Si2BiO3 [Cmcm] | r²SCAN+rVV10 | density of electronic states g(E) within roughly 0.4 eV on either side of the Fermi level 0.236 states/eV per atom